Relaxed structures from a DFT study of an N dangling bond (backed by three Ga) near the interface of Al2O3 on Al0.25Ga0.75N(0001)

They can include metastable forms and reference structures, such as a clean host or a free molecule. Learned potentials proposed many of the starting structures, and made any amorphous part.

A reaction's end (Al71Ga56H4N75O79), relaxed in HSE06:
285
Lattice="11.4785 0 0 -0.4415 11.47 0 -0.3357 -0.4538 23.5157" pbc="T T T"
N 3.487 0.887 0.017
N 5.572 3.18 0.046
N 2.526 4 0.12
N 10.947 4.795 0.117
N 7.838 5.496 0.072
N 0.798 10.092 0.066
N 0.353 1.684 0.205
N 8.72 2.399 0.157
N 4.707 6.291 0.208
N 6.916 8.595 0.189
N 6.531 0.165 0.322
N 1.731 7.083 0.284
N 10.036 7.845 0.328
N 3.943 9.33 0.255
N 9.111 10.923 0.329
Al 5.169 1.46 0.729
Ga 2.179 2.18 0.725
Ga 7.344 3.72 0.689
Ga 10.472 3.007 0.754
Ga 4.316 4.465 0.768
Ga 1.218 5.255 0.805
Ga 9.567 6.001 0.809
Ga 6.534 6.765 0.782
Al 3.482 7.575 0.849
Ga 2.562 10.625 0.76
Ga 10.952 11.341 0.809
Al 8.279 0.719 0.884
Ga 0.351 8.354 0.854
Ga 8.662 9.095 0.9
Al 5.66 9.837 0.863
N 5.165 1.395 2.674
N 2.147 2.17 2.701
N 10.509 2.971 2.708
N 7.392 3.727 2.69
N 4.309 4.491 2.729
N 6.516 6.8 2.738
N 3.392 7.562 2.736
N 5.654 9.892 2.749
N 2.545 10.67 2.722
N 8.236 0.683 2.762
N 1.234 5.303 2.759
N 9.606 6.014 2.765
N 0.387 8.308 2.795
N 8.719 9.091 2.817
N 10.943 11.372 2.752
Al 6.496 0.184 3.338
Al 3.437 0.932 3.336
Ga 5.632 3.195 3.319
Ga 2.543 3.977 3.345
Ga 3.862 9.367 3.347
Ga 0.359 1.699 3.354
Ga 8.729 2.477 3.353
Ga 10.944 4.748 3.38
Ga 7.825 5.503 3.357
Ga 4.747 6.284 3.352
Al 1.676 7.045 3.375
Ga 10.062 7.807 3.382
Ga 6.947 8.579 3.405
Ga 0.803 10.117 3.397
Ga 9.158 10.89 3.392
N 6.518 0.179 5.24
N 3.401 0.898 5.255
N 0.309 1.722 5.312
N 8.779 2.477 5.313
N 5.641 3.214 5.279
N 2.54 3.977 5.298
N 10.924 4.707 5.341
N 7.807 5.544 5.312
N 4.791 6.315 5.31
N 1.661 7.036 5.274
N 10.032 7.838 5.334
N 3.836 9.388 5.299
N 0.822 10.128 5.343
N 9.169 10.839 5.346
N 6.985 8.563 5.356
Ga 8.282 0.681 5.923
Ga 5.172 1.43 5.898
Ga 2.093 2.193 5.943
Al 10.501 2.958 5.945
Ga 7.411 3.734 5.915
Ga 4.316 4.507 5.889
Ga 1.219 5.254 5.948
Ga 9.601 6.026 5.92
Al 6.527 6.806 5.908
Ga 3.426 7.582 5.913
Ga 0.344 8.328 5.935
Al 8.732 9.086 5.929
Ga 5.629 9.869 5.912
Al 2.548 10.632 5.923
Ga 11.386 -0.08 5.961
N 4.269 4.497 7.83
N 6.532 6.808 7.797
N 8.752 9.1 7.826
N 2.566 10.608 7.824
N -0.058 -0.05 7.919
N 8.284 0.707 7.882
N 5.159 1.446 7.851
N 2.057 2.229 7.922
N 10.498 2.906 7.857
N 7.436 3.701 7.869
N 1.25 5.227 7.925
N 9.617 6.013 7.862
N 3.432 7.623 7.867
N 0.348 8.316 7.884
N 5.585 9.877 7.86
Ga 5.626 3.236 8.437
Ga 4.758 6.299 8.412
Ga 6.961 8.619 8.435
Ga 6.5 0.193 8.499
Ga 3.395 0.923 8.507
Al 0.33 1.69 8.54
Al 8.748 2.45 8.457
Al 2.572 3.971 8.477
Ga 10.907 4.719 8.502
Ga 7.84 5.524 8.465
Ga 1.679 7.054 8.505
Ga 10.057 7.794 8.502
Al 3.856 9.38 8.466
Ga 0.809 10.096 8.533
Ga 9.194 10.887 8.497
N 8.777 2.473 10.34
N 4.77 6.28 10.332
N 5.604 3.272 10.373
N 2.652 3.982 10.389
N 7.811 5.538 10.414
N 6.939 8.7 10.37
N 3.855 9.415 10.363
N 9.216 10.885 10.445
N 6.462 0.208 10.461
N 3.368 0.893 10.478
N 0.304 1.683 10.493
N 10.876 4.7 10.473
N 1.695 7.03 10.479
N 10.062 7.761 10.45
N 0.851 10.045 10.5
Ga 7.405 3.717 10.914
Ga 1.234 5.201 10.888
Ga 5.124 1.515 11.024
Al 10.458 2.934 11.039
Al 4.384 4.563 10.984
Ga 6.505 6.868 10.956
Ga 3.497 7.599 10.968
Ga 8.748 9.108 10.997
Al 5.595 9.909 10.984
Ga 8.283 0.69 11.053
Ga 2.085 2.232 11.063
Ga 0.341 8.256 11.142
Al 2.554 10.602 11.108
Ga -0.058 -0.183 11.18
Ga 9.539 6.012 11.168
H 8.321 0.719 12.592
O 7.336 3.366 12.747
O 1.156 4.99 12.718
O 6.608 7.351 12.721
O 5.335 9.908 12.725
O 4.74 2.021 12.844
O 4.737 4.76 12.75
O 3.884 7.481 12.77
O 9.077 8.959 12.819
O 10.406 2.978 12.866
O 2.594 10.787 12.905
O 1.879 2.429 12.987
O 9.007 6.113 13.004
O 0.24 7.874 13.045
O -0.237 10.728 12.987
Al 5.693 3.382 13.625
Al 8.166 7.648 13.555
Al 8.758 2.849 13.747
Al 0.513 3.562 13.664
Al 5.33 8.294 13.69
Al 3.999 6.041 13.794
Al 0.839 6.371 13.783
Al 4.168 10.734 13.831
Al 10.582 9.194 13.942
Al 3.329 2.159 13.981
Al 1.144 11.151 14.188
O 8.698 1.278 14.62
O -0.363 5.356 14.596
O 2.415 6.169 14.645
O 5.552 0.399 14.814
O 4.157 3.523 14.845
Al 9.335 5.705 14.793
O 6.974 8.561 14.751
O 5.111 6.78 14.909
O 4.251 9.306 14.864
O 3.108 0.683 14.99
O 9.028 3.955 15.048
O 9.597 7.6 14.987
O 0.448 0.797 15.066
O 6.699 2.909 15.081
O 0.751 9.646 15.122
O 9.486 10.194 15.112
Al 10.175 0.446 15.258
Al 7.053 1.082 15.432
O 0.843 3.351 15.398
O 7.526 5.851 15.533
Al 8.017 9.54 15.835
Al 6.516 7.239 16.004
Al 7.506 4.137 16.18
Al -0.116 4.74 16.327
Al 4.522 0.75 16.352
Al 2.362 6.345 16.416
O 7.281 11.008 16.402
Al 0.554 1.93 16.556
Al 4.357 3.854 16.588
Al 4.033 9.026 16.553
O 2.518 8.098 16.727
O 10.315 1.286 16.778
O 9.751 5.689 16.817
Al 0.991 9.104 16.77
O 0.747 6.138 16.866
Al 9.647 7.469 16.908
O 6.16 1.329 17.032
O 7.991 8.173 16.977
O 3.823 2.26 17.136
O 5.934 4.411 17.231
O 5.313 7.944 17.22
O 3.273 5.109 17.287
O 10.808 8.773 17.301
O 3.956 10.657 17.296
O -0.202 3.412 17.553
O 8.495 3.702 17.666
Al 7.17 0.28 17.925
O 1.512 1.327 18
Al 9.615 2.384 17.951
O 1.563 9.802 18.36
O 8.491 1.101 18.645
Al 9.081 5.243 18.558
Al 3.263 2.233 18.812
O 9.725 7.111 18.86
Al 5.064 7.583 18.943
Al 10.28 9.211 18.974
Al 1.521 -0.087 19.1
Al 5.887 4.545 19.051
O 5.903 10.704 19.085
O 2.104 3.591 19.217
Al 2.925 5.22 19.243
O 8.683 10.016 19.221
Al 4.083 10.568 19.212
O -0.634 10.925 19.183
Al 0.275 3.364 19.337
O 4.646 5.92 19.3
O 3.738 8.73 19.262
O 1.681 6.562 19.358
O 3.396 0.523 19.47
O 10.553 2.063 19.481
O 4.784 3.195 19.532
O 10.641 4.841 19.499
Al 1.94 8.366 19.526
Al 9.844 0.392 19.567
O 7.526 5.117 19.576
Al -0.188 6.572 19.694
Al 7.106 9.603 19.728
O 6.485 8.015 19.812
O 0.113 8.427 19.956
O 1.581 -0.349 21.018
O 6.706 2.004 21.228
O 0.541 3.528 21.219
O 3.04 5.038 21.174
O 3.977 10.527 21.19
O 9.282 0.527 21.292
O 2.042 8.586 21.346
O 3.399 2.2 21.428
Al 5.217 2.856 21.419
O 5.785 4.68 21.426
Al 3.178 0.373 21.548
O 8.926 3.765 21.48
Al 7.582 5.043 21.515
O 10.805 6.286 21.457
O 7.229 9.672 21.498
O 8.008 6.841 21.609
O 4.814 7.556 21.602
O 10.017 9.195 21.627
Al 0.469 9.517 21.63
Al 10.585 4.463 21.714
Al 8.322 2.038 21.777
Al 2.234 3.554 21.75
Al 6.615 7.99 21.758
Al 4.461 5.811 21.856
Al 3.662 8.921 21.904
Al 9.619 7.458 22.017
Al 8.74 10.393 22.026
H 0.01 1.208 22.701
H 6.224 -0.309 22.814
H 1.365 6.653 22.781

A reaction's end (Al71Ga56H4N75O79), relaxed in HSE06:
285
Lattice="11.4785 0 0 -0.4415 11.47 0 -0.3357 -0.4538 23.5157" pbc="T T T"
N 5.605 3.178 0.047
N 3.537 0.892 0.074
N 0.42 1.618 0.142
N 2.558 3.983 0.12
N 10.985 4.766 0.14
N 7.873 5.483 0.079
N 0.811 10.038 0.136
N 8.762 2.382 0.174
N 4.728 6.29 0.205
N 6.933 8.59 0.187
N 6.557 0.162 0.338
N 1.751 7.065 0.295
N 10.052 7.816 0.347
N 3.96 9.332 0.25
N 9.131 10.908 0.349
Ga 2.137 2.156 0.738
Ga 10.588 2.903 0.711
Ga 7.398 3.704 0.704
Al 5.204 1.459 0.767
Ga 4.335 4.46 0.776
Ga 1.25 5.232 0.822
Ga 9.601 5.964 0.831
Ga 6.561 6.756 0.782
Ga 2.574 10.617 0.79
Ga 10.986 11.381 0.822
Al 8.311 0.708 0.901
Al 3.501 7.57 0.852
Ga 0.36 8.32 0.898
Ga 8.685 9.085 0.911
Al 5.681 9.833 0.871
N 5.191 1.39 2.696
N 2.177 2.165 2.731
N 10.535 2.953 2.705
N 7.412 3.715 2.696
N 4.331 4.483 2.732
N 6.534 6.788 2.737
N 3.409 7.553 2.739
N 2.564 10.659 2.742
N 8.255 0.67 2.777
N 1.258 5.288 2.771
N 9.625 5.995 2.78
N 0.402 8.283 2.827
N 8.733 9.074 2.826
N 5.669 9.882 2.755
N 10.956 11.347 2.783
Al 6.518 0.174 3.349
Al 3.456 0.926 3.349
Ga 0.38 1.683 3.348
Ga 8.761 2.467 3.349
Ga 5.654 3.19 3.332
Ga 2.566 3.961 3.357
Ga 10.964 4.72 3.379
Ga 7.842 5.492 3.363
Ga 4.764 6.276 3.355
Al 1.696 7.027 3.389
Ga 10.074 7.788 3.396
Ga 6.961 8.567 3.41
Ga 3.878 9.356 3.358
Ga 0.815 10.101 3.409
Ga 9.177 10.874 3.402
N 6.527 0.168 5.248
N 3.415 0.886 5.267
N 0.32 1.712 5.319
N 8.789 2.468 5.315
N 5.651 3.208 5.288
N 2.554 3.969 5.31
N 10.935 4.696 5.345
N 7.815 5.535 5.317
N 4.801 6.306 5.314
N 1.675 7.022 5.286
N 10.039 7.826 5.345
N 3.847 9.374 5.307
N 6.992 8.551 5.361
N 0.835 10.113 5.355
N 9.176 10.826 5.357
Ga 8.292 0.672 5.921
Ga 5.183 1.421 5.902
Ga 2.102 2.182 5.943
Al 10.511 2.946 5.944
Ga 7.423 3.724 5.918
Ga 4.327 4.5 5.896
Ga 9.61 6.013 5.921
Al 6.534 6.796 5.914
Ga 3.437 7.571 5.922
Ga 0.354 8.315 5.937
Al 8.738 9.074 5.934
Ga 5.638 9.858 5.916
Al 2.559 10.621 5.926
Ga -0.082 -0.09 5.956
Ga 1.228 5.241 5.953
N 4.271 4.491 7.838
N 6.53 6.799 7.803
N 8.75 9.087 7.829
N 2.572 10.599 7.825
N -0.054 -0.059 7.915
N 8.284 0.699 7.88
N 5.163 1.442 7.854
N 2.061 2.221 7.926
N 10.496 2.897 7.858
N 7.435 3.696 7.873
N 1.25 5.218 7.931
N 9.615 6.004 7.863
N 3.434 7.614 7.877
N 0.349 8.305 7.886
N 5.586 9.869 7.863
Ga 5.625 3.231 8.44
Ga 4.757 6.29 8.422
Ga 6.958 8.611 8.438
Ga 6.502 0.185 8.496
Ga 3.4 0.913 8.5
Al 0.329 1.682 8.531
Al 8.744 2.442 8.453
Al 2.572 3.965 8.476
Ga 10.903 4.711 8.497
Ga 7.84 5.518 8.467
Ga 1.678 7.045 8.507
Ga 10.057 7.785 8.5
Al 3.858 9.372 8.469
Ga 0.812 10.086 8.523
Ga 9.195 10.879 8.482
N 8.759 2.465 10.337
N 4.759 6.271 10.347
N 5.592 3.27 10.38
N 2.643 3.979 10.39
N 7.801 5.536 10.418
N 10.056 7.756 10.448
N 6.927 8.695 10.374
N 3.849 9.409 10.367
N 9.21 10.876 10.424
N 6.454 0.2 10.456
N 3.37 0.884 10.47
N 0.296 1.678 10.485
N 10.86 4.696 10.468
N 1.685 7.021 10.484
N 0.852 10.038 10.484
Ga 7.393 3.715 10.912
Ga 1.218 5.193 10.881
Ga 8.277 0.676 11.041
Ga 5.123 1.508 11.021
Ga 2.085 2.218 11.032
Al 10.44 2.928 11.019
Al 4.37 4.555 10.995
Ga 6.494 6.866 10.96
Ga 3.485 7.595 10.968
Ga 8.739 9.104 10.981
Al 5.585 9.909 10.991
Ga -0.067 -0.196 11.15
Ga 0.333 8.257 11.137
Al 2.547 10.599 11.101
Ga 9.526 6.013 11.171
H 8.317 0.668 12.575
O 7.31 3.38 12.749
O 1.098 4.967 12.712
O 6.566 7.356 12.727
O 5.306 9.928 12.733
O 4.74 2.01 12.846
O 10.381 2.976 12.846
O 4.699 4.747 12.778
O 3.856 7.496 12.776
O 9.039 8.961 12.804
O -0.256 10.676 12.938
O 2.568 10.803 12.901
O 1.896 2.407 12.955
O 8.97 6.127 13.006
O 0.218 7.867 13.035
Al 8.125 7.663 13.549
Al 5.674 3.377 13.639
Al 0.522 3.487 13.589
Al 8.733 2.882 13.739
Al 5.298 8.315 13.696
Al 3.981 6.058 13.793
Al 0.814 6.361 13.767
Al 4.136 10.756 13.841
Al 10.544 9.19 13.914
Al 3.326 2.131 13.976
Al 1.095 11.156 14.148
O 8.62 1.29 14.555
O -0.408 5.475 14.637
O 2.393 6.142 14.631
O 5.503 0.422 14.842
Al 9.301 5.741 14.795
O 6.935 8.575 14.753
O 0.347 0.869 14.866
O 4.14 3.458 14.893
O 5.076 6.796 14.924
O 4.229 9.33 14.875
O 3.065 0.683 15.002
O 9.013 3.982 15.044
O 9.525 7.643 14.992
O 6.681 2.931 15.096
O 0.705 9.66 15.103
O 9.451 10.213 15.074
Al 10.103 0.467 15.156
O 0.806 3.412 15.319
Al 7.018 1.099 15.433
O 7.496 5.866 15.558
Al 7.997 9.553 15.82
Al 6.485 7.258 16.011
Al 7.497 4.148 16.192
Al -0.137 4.787 16.308
Al 4.482 0.771 16.387
Al 0.473 1.967 16.372
Al 2.366 6.322 16.401
O 7.266 11.025 16.393
O 10.243 1.346 16.649
Al 4.349 3.821 16.629
Al 4.014 9.038 16.56
O 2.52 8.076 16.679
Al 0.961 9.02 16.707
O 9.726 5.724 16.831
O 0.758 6.151 16.902
Al 9.593 7.498 16.923
O 6.154 1.34 17.048
O 7.948 8.209 16.993
O 5.288 7.958 17.236
O 3.844 2.249 17.28
O 5.928 4.402 17.26
O 3.272 5.103 17.301
O 10.779 8.789 17.292
O 3.93 10.67 17.33
O -0.191 3.423 17.503
O 1.433 1.175 17.575
O 8.5 3.705 17.668
Al 7.188 0.301 17.928
Al 9.639 2.387 17.915
O 1.544 9.732 18.286
O 8.542 1.091 18.635
Al 9.089 5.248 18.552
Al 1.522 -0.076 18.693
O 9.719 7.147 18.876
Al 3.448 2.278 19.018
Al 5.064 7.597 18.961
Al 10.31 9.2 18.992
Al 5.932 4.566 19.072
O 5.906 10.727 19.096
O 2.148 3.537 19.202
Al 2.926 5.224 19.238
O 8.736 10.041 19.228
Al 4.065 10.575 19.223
Al 0.293 3.399 19.298
O 4.662 5.92 19.309
O 3.726 8.744 19.279
O -0.526 10.922 19.277
O 10.632 2.046 19.419
O 10.662 4.861 19.438
O 1.694 6.564 19.387
O 3.185 0.477 19.453
Al 1.926 8.37 19.526
Al 9.902 0.398 19.577
O 4.908 3.181 19.611
O 7.558 5.131 19.59
Al -0.195 6.569 19.695
Al 7.14 9.629 19.724
O 6.494 8.045 19.81
O 0.122 8.412 19.977
O 0.571 3.583 21.177
O 3.072 5.02 21.162
O 3.943 10.587 21.176
O 9.309 0.522 21.279
O 6.764 1.998 21.262
O 2.038 8.718 21.324
O 3.422 2.191 21.365
O 1.423 -0.205 21.485
Al 5.305 2.873 21.511
O 8.968 3.763 21.481
O 5.823 4.703 21.452
Al 7.621 5.046 21.54
O 10.801 6.267 21.457
O 7.257 9.684 21.495
O 8.014 6.848 21.613
O 4.81 7.578 21.587
Al 3.18 0.403 21.67
O 10.029 9.18 21.658
Al 0.429 9.47 21.738
Al 8.382 2.028 21.806
Al 2.242 3.555 21.762
Al 10.617 4.448 21.767
Al 6.63 8.006 21.759
Al 4.479 5.82 21.856
Al 3.673 8.954 21.907
Al 9.624 7.438 22.042
H 0.846 0.366 22.079
Al 8.764 10.407 22.05
H 6.259 -0.293 22.831
H 1.362 6.625 22.794

A reaction's end (Al71Ga56H4N75O79), relaxed in r2SCAN:
285
Lattice="11.4785 0 0 -0.4415 11.47 0 -0.3357 -0.4538 23.5157" pbc="T T T"
N 5.606 3.176 0.042
N 3.535 0.893 0.07
N 0.418 1.618 0.125
N 2.557 3.983 0.121
N 10.983 4.766 0.136
N 7.873 5.484 0.073
N 0.809 10.039 0.128
N 8.761 2.383 0.167
N 4.728 6.29 0.202
N 6.932 8.589 0.183
N 3.96 9.332 0.25
N 6.557 0.162 0.332
N 1.751 7.064 0.287
N 10.052 7.816 0.345
N 9.129 10.908 0.348
Ga 2.135 2.155 0.734
Ga 10.586 2.904 0.704
Ga 7.398 3.705 0.702
Al 5.203 1.459 0.763
Ga 4.337 4.46 0.775
Ga 1.248 5.232 0.82
Ga 9.6 5.964 0.831
Ga 6.562 6.755 0.78
Al 3.5 7.569 0.848
Ga 2.572 10.617 0.787
Ga 10.985 11.382 0.816
Al 8.31 0.71 0.897
Ga 0.359 8.321 0.893
Ga 8.685 9.084 0.91
Al 5.681 9.833 0.867
N 5.191 1.389 2.693
N 2.175 2.164 2.727
N 10.534 2.952 2.699
N 7.411 3.715 2.693
N 4.331 4.483 2.73
N 6.534 6.788 2.735
N 3.407 7.552 2.735
N 2.564 10.659 2.74
N 8.252 0.671 2.773
N 1.257 5.29 2.769
N 9.625 5.995 2.779
N 0.402 8.282 2.823
N 8.732 9.074 2.826
N 5.669 9.884 2.752
N 10.956 11.348 2.778
Al 3.456 0.927 3.347
Ga 0.379 1.683 3.348
Ga 8.761 2.466 3.349
Ga 5.654 3.189 3.331
Al 6.518 0.175 3.35
Ga 2.563 3.961 3.354
Ga 10.963 4.719 3.377
Ga 7.842 5.491 3.363
Ga 4.763 6.276 3.354
Al 1.695 7.027 3.388
Ga 10.074 7.789 3.395
Ga 6.96 8.568 3.409
Ga 3.879 9.354 3.357
Ga 0.814 10.101 3.405
Ga 9.176 10.877 3.4
N 6.526 0.168 5.248
N 3.414 0.885 5.264
N 0.32 1.712 5.319
N 8.789 2.468 5.315
N 5.651 3.208 5.287
N 2.553 3.969 5.308
N 10.934 4.694 5.344
N 7.814 5.535 5.317
N 4.801 6.306 5.313
N 1.674 7.022 5.284
N 10.038 7.826 5.343
N 3.846 9.374 5.306
N 6.992 8.55 5.361
N 0.834 10.112 5.353
N 9.175 10.826 5.355
Ga 8.291 0.672 5.922
Ga 5.183 1.422 5.904
Ga 2.103 2.181 5.943
Al 10.511 2.946 5.946
Ga 7.423 3.723 5.919
Ga 4.326 4.5 5.896
Ga 9.611 6.012 5.92
Al 6.534 6.796 5.914
Ga 3.436 7.57 5.923
Ga 0.352 8.314 5.938
Al 8.737 9.074 5.933
Ga 5.638 9.858 5.918
Al 2.558 10.621 5.926
Ga -0.083 -0.092 5.955
Ga 1.227 5.243 5.953
N 4.27 4.491 7.837
N 6.53 6.8 7.803
N 8.75 9.086 7.829
N 2.572 10.598 7.825
N -0.056 -0.06 7.915
N 8.284 0.699 7.882
N 5.163 1.441 7.855
N 2.06 2.221 7.926
N 10.495 2.896 7.86
N 7.437 3.694 7.875
N 1.249 5.218 7.931
N 9.615 6.004 7.863
N 3.434 7.614 7.877
N 0.348 8.305 7.887
N 5.584 9.867 7.865
Ga 5.627 3.231 8.441
Ga 4.757 6.29 8.423
Ga 6.959 8.611 8.442
Ga 6.502 0.185 8.498
Ga 3.399 0.913 8.502
Al 0.329 1.68 8.532
Al 8.744 2.44 8.46
Al 2.572 3.964 8.477
Ga 10.902 4.712 8.499
Ga 7.839 5.518 8.469
Ga 1.677 7.045 8.507
Ga 10.057 7.784 8.503
Al 3.857 9.371 8.473
Ga 0.81 10.086 8.524
Ga 9.194 10.876 8.485
N 8.76 2.459 10.346
N 4.757 6.272 10.347
N 5.592 3.27 10.382
N 2.644 3.978 10.39
N 7.802 5.535 10.421
N 6.926 8.693 10.379
N 3.85 9.41 10.371
N 9.208 10.875 10.426
N 6.453 0.199 10.458
N 3.37 0.883 10.474
N 0.294 1.678 10.485
N 10.86 4.693 10.471
N 1.684 7.023 10.486
N 10.055 7.755 10.451
N 0.851 10.04 10.487
Ga 7.394 3.713 10.915
Ga 1.219 5.194 10.88
Ga 5.123 1.508 11.025
Ga 2.084 2.218 11.034
Al 10.441 2.925 11.025
Al 4.369 4.556 10.997
Ga 6.493 6.863 10.962
Ga 3.484 7.596 10.973
Ga 8.738 9.104 10.984
Al 5.586 9.908 10.995
Ga 8.274 0.67 11.055
Ga 0.332 8.259 11.139
Al 2.546 10.596 11.106
Ga -0.07 -0.195 11.155
Ga 9.529 6.01 11.176
H 8.306 0.638 12.583
O 1.111 4.971 12.713
O 6.56 7.345 12.732
O 5.313 9.925 12.738
O 7.314 3.381 12.753
O 4.702 4.752 12.775
O 3.848 7.495 12.784
O 9.032 8.961 12.808
O 4.737 2.013 12.851
O 10.384 2.977 12.852
O -0.262 10.677 12.942
O 2.568 10.8 12.905
O 1.889 2.407 12.955
O 8.97 6.12 13.008
O 0.214 7.87 13.038
Al 5.675 3.385 13.64
Al 0.524 3.495 13.595
Al 8.12 7.659 13.551
Al 8.74 2.883 13.741
Al 5.294 8.31 13.701
Al 3.973 6.05 13.799
Al 0.816 6.365 13.766
Al 4.14 10.755 13.841
Al 10.538 9.188 13.921
Al 3.318 2.144 13.98
Al 1.095 11.163 14.149
O 8.615 1.291 14.558
O -0.403 5.464 14.635
O 2.387 6.144 14.64
O 5.5 0.421 14.847
Al 9.305 5.736 14.798
O 6.93 8.573 14.758
O 0.341 0.875 14.863
O 4.131 3.479 14.888
O 5.07 6.787 14.932
O 4.224 9.328 14.876
O 3.056 0.696 15.008
O 9.535 7.639 14.992
O 6.671 2.934 15.1
O 9.018 3.976 15.052
O 0.707 9.667 15.105
O 9.442 10.21 15.082
Al 10.099 0.466 15.157
O 0.829 3.414 15.325
Al 7.012 1.104 15.439
O 7.497 5.863 15.547
Al 7.983 9.558 15.831
Al 6.481 7.25 16.017
Al 7.492 4.147 16.194
Al -0.132 4.787 16.312
Al 4.47 0.778 16.389
Al 0.474 1.966 16.372
Al 2.361 6.332 16.408
O 7.254 11.029 16.406
Al 4.341 3.834 16.625
Al 4.013 9.044 16.564
O 10.239 1.34 16.656
O 2.518 8.083 16.688
Al 0.963 9.037 16.713
O 9.727 5.726 16.83
O 0.751 6.156 16.914
Al 9.599 7.503 16.92
O 7.947 8.204 16.997
O 6.144 1.354 17.056
O 5.288 7.961 17.236
O 3.831 2.261 17.273
O 5.925 4.416 17.256
O 3.268 5.112 17.305
O 10.779 8.797 17.293
O 3.926 10.676 17.33
O -0.194 3.42 17.501
O 1.434 1.166 17.571
O 8.494 3.707 17.67
Al 7.177 0.315 17.94
Al 9.634 2.388 17.918
O 1.55 9.74 18.295
O 8.533 1.103 18.646
Al 9.086 5.254 18.551
Al 1.517 -0.072 18.707
O 9.718 7.155 18.88
Al 3.448 2.281 19.014
Al 5.065 7.595 18.961
Al 10.299 9.196 18.995
Al 5.932 4.568 19.07
O 5.899 10.732 19.102
O 2.146 3.538 19.195
Al 2.924 5.226 19.239
O 8.727 10.046 19.214
Al 4.063 10.579 19.227
Al 0.294 3.399 19.299
O 4.66 5.919 19.312
O 3.73 8.745 19.279
O -0.532 10.919 19.281
O 10.635 2.045 19.421
O 10.661 4.863 19.435
O 1.697 6.566 19.389
O 3.187 0.484 19.457
Al 1.93 8.372 19.526
Al 9.898 0.398 19.576
O 4.911 3.178 19.605
O 7.557 5.139 19.587
Al -0.19 6.571 19.695
Al 7.135 9.628 19.718
O 6.501 8.038 19.803
O 0.124 8.415 19.976
O 0.57 3.58 21.177
O 3.068 5.02 21.162
O 3.946 10.589 21.178
O 9.313 0.521 21.279
O 6.761 1.983 21.253
O 2.041 8.718 21.326
O 3.421 2.197 21.365
O 5.824 4.699 21.447
O 1.42 -0.202 21.472
Al 5.304 2.867 21.506
O 8.966 3.762 21.47
Al 7.621 5.048 21.535
O 10.808 6.268 21.457
O 7.252 9.687 21.491
O 8.017 6.848 21.609
O 4.812 7.578 21.583
O 10.023 9.181 21.648
Al 3.179 0.407 21.666
Al 0.427 9.47 21.728
Al 8.382 2.026 21.797
Al 2.239 3.556 21.767
Al 10.617 4.447 21.763
Al 6.632 8.005 21.755
Al 4.479 5.819 21.852
Al 3.677 8.955 21.908
Al 9.626 7.438 22.039
H 0.835 0.375 22.066
Al 8.76 10.406 22.05
H 6.258 -0.291 22.822
H 1.357 6.622 22.783
